{"formula": "wurtzite GaN", "sg": "P63mc", "case": "Mn on Ga's site next to Sn on Ga's site, net spin 4 μB at charge +1 and 5 μB at charge 0", "xc": "DD-r²SCAN + one-dimensional multiphonon theory with HSE06 coupling", "remark": "other routes probably dominate; such values missed their lab check badly, and real capture can be far faster", "direct multiphonon capture cross-section at 300 K (electron capture at charge +1) [cm²]": 1.5e-21}
{"formula": "ordered Hf0.5Zr0.5O2", "sg": "Pc", "case": "substitutional C impurity at the O site (CO), 2Hf+2Zr-coordinated O site (mean 2.19 Å), net spin polarization 0 μB in the +4 charge state and 1 μB in the +3 charge state, +4 state taken in its metastable configuration", "xc": "DD-r²SCAN + one-dimensional multiphonon theory with HSE06 coupling", "remark": "it has rearranged away from the named sites; the host also self-traps holes; the repulsion is overstated; depends on where the coupling is taken; such values missed their lab check badly, and real capture can be far faster", "direct multiphonon capture cross-section at 300 K (hole capture at charge +3) [cm²]": 1.7e-21}
{"formula": "bixbyite In2O3", "case": "substitutional N impurity at the O site (NO), overall spin moment 1 μB when the defect charge is +2, 0 μB when it is +1", "xc": "HSE06 + one-dimensional multiphonon theory", "remark": "one charge is never the lowest (negative U); other routes probably dominate; such values missed their lab check badly, and real capture can be far faster", "direct multiphonon capture cross-section at 300 K (electron capture at charge +2) [cm²]": 1.3e-16, "direct multiphonon capture cross-section at 150 K (electron capture at charge +2) [cm²]": 2.8e-16, "direct multiphonon capture cross-section at 450 K (electron capture at charge +2) [cm²]": 8.5e-17, "direct multiphonon capture coefficient at 300 K (electron capture at charge +2) [cm³/s]": 3.4e-09, "activation energy of the capture cross-section near 300 K (electron capture at charge +2) [eV]": -0.03}
{"formula": "rhombohedral AlLaO3", "case": "substitutional Sc impurity at the Al site (ScAl), overall spin moment 1 μB when the defect charge is +1, 0 μB when it is 0", "xc": "DD-r²SCAN + one-dimensional multiphonon theory with HSE06 coupling", "remark": "from an extrapolated curve; such values missed their lab check badly, and real capture can be far faster", "direct multiphonon capture cross-section at 300 K (hole capture at charge 0) [cm²]": 1.3e-15}
{"formula": "cubic Y2O3", "sg": "Ia-3", "case": "Ge on Y's site, on the Y site with 6 O neighbours at a mean 2.28 Å, net spin 0 μB at charge +1 and 1 μB at charge 0", "xc": "r²SCAN + one-dimensional multiphonon theory with HSE06 coupling", "remark": "one charge is never the lowest (negative U); the carrier changes its orbital on the way; one vibration describes it poorly; the host also self-traps holes; such values missed their lab check badly, and real capture can be far faster", "direct multiphonon capture cross-section at 300 K (hole capture at charge 0) [cm²]": 1.8e-19}
{"formula": "cubic diamond (C)", "case": "O at a substitutional site (OC), overall spin moment 1 μB when the defect charge is -1, 0 μB when it is -2", "xc": "HISS + one-dimensional multiphonon theory with HSE06 coupling", "remark": "such values missed their lab check badly, and real capture can be far faster", "direct multiphonon capture cross-section at 300 K (electron capture at charge -1) [cm²]": 6.4e-19}
{"formula": "3C-SiC", "sg": "F-43m", "case": "N interstitial (N_i), overall spin moment 0 μB when the defect charge is +1, 1 μB when it is 0", "xc": "HSE06 + one-dimensional multiphonon theory", "remark": "the spin is unsure; other routes probably dominate; such values missed their lab check badly, and real capture can be far faster", "direct multiphonon capture cross-section at 300 K (electron capture at charge +1) [cm²]": 2.4e-21, "direct multiphonon capture cross-section at 150 K (electron capture at charge +1) [cm²]": 3.7e-21, "direct multiphonon capture cross-section at 450 K (electron capture at charge +1) [cm²]": 2.3e-21, "direct multiphonon capture coefficient at 300 K (electron capture at charge +1) [cm³/s]": 5e-14, "activation energy of the capture cross-section near 300 K (electron capture at charge +1) [eV]": -0.01}
{"formula": "beta-Si3N4", "case": "substitutional C impurity at the Si site adjacent to a missing N atom (CSi–VN), N site, CN = 3 (Si), d_avg = 1.73 Å, M = 1 μB (q = 0), 0 μB (q = -1), metastable at q = -1", "xc": "HISS + one-dimensional multiphonon theory with HSE06 coupling", "remark": "depends on where the coupling is taken; such values missed their lab check badly, and real capture can be far faster", "direct multiphonon capture cross-section at 300 K (electron capture at charge 0) [cm²]": 3.4e-15}
{"formula": "ZnGaInO4", "sg": "P2/m", "case": "substitutional Si impurity at the Ga site adjacent to a missing In atom (SiGa–VIn), ordered-cation cell, In site, coordination number 6 (O), d_avg = 2.19 Å, M = 2 μB (q = 0), M = 1 μB (q = -1)", "xc": "r²SCAN + one-dimensional multiphonon theory with HSE06 coupling", "remark": "one charge is never the lowest (negative U); the same atoms are lower as another defect; from an extrapolated curve; such values missed their lab check badly, and real capture can be far faster", "direct multiphonon capture cross-section at 300 K (electron capture at charge 0) [cm²]": 8e-22}
{"formula": "diamond cubic Si", "sg": "Fd-3m", "case": "Ga on Si's site next to Sn on Si's site, net spin 1 μB at charge 0 and 0 μB at charge -1", "xc": "HSE06 + one-dimensional multiphonon theory", "remark": "the pair isn't bound at some charges; from an extrapolated curve; near or past the s-wave limit, so it only shows fast capture; such values missed their lab check badly, and real capture can be far faster", "direct multiphonon capture cross-section at 300 K (hole capture at charge -1) [cm²]": 3.5e-13, "direct multiphonon capture cross-section at 150 K (hole capture at charge -1) [cm²]": 5.3e-13, "direct multiphonon capture cross-section at 450 K (hole capture at charge -1) [cm²]": 2.7e-13, "direct multiphonon capture coefficient at 300 K (hole capture at charge -1) [cm³/s]": 5.5e-06, "activation energy of the capture cross-section near 300 K (hole capture at charge -1) [eV]": -0.02}
{"formula": "monoclinic Ga2O3", "case": "substitutional Mo impurity at the Ga site (MoGa), Ga site, CN = 6 (O), d_avg = 2.00 Å, M = 1 μB (q = +2), 2 μB (q = +1)", "xc": "HSE06 + one-dimensional multiphonon theory", "remark": "the host also self-traps holes; other routes probably dominate; the repulsion is overstated; such values missed their lab check badly, and real capture can be far faster", "direct multiphonon capture cross-section at 300 K (hole capture at charge +1) [cm²]": 3.5e-24, "direct multiphonon capture cross-section at 450 K (hole capture at charge +1) [cm²]": 5.3e-23, "direct multiphonon capture coefficient at 300 K (hole capture at charge +1) [cm³/s]": 2.1e-17, "activation energy of the capture cross-section near 300 K (hole capture at charge +1) [eV]": 0.17}
{"formula": "m-ZrO2", "case": "substitutional Ni impurity at the Zr site (NiZr), overall spin moment 1 μB when the defect charge is -1, 2 μB when it is -2", "xc": "HSE06 + one-dimensional multiphonon theory", "remark": "the host also self-traps holes; from an extrapolated curve; near or past the s-wave limit, so it only shows fast capture; depends on where the coupling is taken; such values missed their lab check badly, and real capture can be far faster", "direct multiphonon capture cross-section at 300 K (hole capture at charge -2) [cm²]": 3e-14, "direct multiphonon capture cross-section at 150 K (hole capture at charge -2) [cm²]": 5.1e-14, "direct multiphonon capture cross-section at 450 K (hole capture at charge -2) [cm²]": 2.3e-14, "direct multiphonon capture coefficient at 300 K (hole capture at charge -2) [cm³/s]": 1.9e-07, "activation energy of the capture cross-section near 300 K (hole capture at charge -2) [eV]": -0.02}
{"formula": "HfO2", "sg": "Pca21", "case": "In on Hf's site, net spin 1 μB at charge -2 and 0 μB at charge -3", "xc": "HSE06 + one-dimensional multiphonon theory", "remark": "one charge is never the lowest (negative U); the same atoms are lower as another defect; such values missed their lab check badly, and real capture can be far faster", "direct multiphonon capture cross-section at 300 K (electron capture at charge -2) [cm²]": 1.4e-19, "direct multiphonon capture cross-section at 150 K (electron capture at charge -2) [cm²]": 2.6e-21, "direct multiphonon capture cross-section at 450 K (electron capture at charge -2) [cm²]": 8.7e-19, "direct multiphonon capture coefficient at 300 K (electron capture at charge -2) [cm³/s]": 1.2e-12, "activation energy of the capture cross-section near 300 K (electron capture at charge -2) [eV]": 0.13}
{"formula": "MgO", "sg": "Fm-3m", "case": "vacancy of Mg, net spin 3 μB at charge +1 and 2 μB at charge 0", "xc": "DD-r²SCAN + one-dimensional multiphonon theory with HSE06 coupling", "remark": "the carrier changes its orbital on the way; from an extrapolated curve; such values missed their lab check badly, and real capture can be far faster", "direct multiphonon capture cross-section at 300 K (hole capture at charge 0) [cm²]": 3.6e-15}
{"formula": "ZB GaAs", "case": "substitutional Rh impurity at the Ga site (RhGa), overall spin moment 2 μB when the defect charge is 0, 3 μB when it is -1", "xc": "HSE06 + one-dimensional multiphonon theory", "remark": "the spin is unsure; the carrier changes its orbital on the way; other routes probably dominate; such values missed their lab check badly, and real capture can be far faster", "direct multiphonon capture cross-section at 300 K (electron capture at charge 0) [cm²]": 4.6e-22, "direct multiphonon capture cross-section at 450 K (electron capture at charge 0) [cm²]": 2e-20, "direct multiphonon capture coefficient at 300 K (electron capture at charge 0) [cm³/s]": 2.2e-14, "activation energy of the capture cross-section near 300 K (electron capture at charge 0) [eV]": 0.26}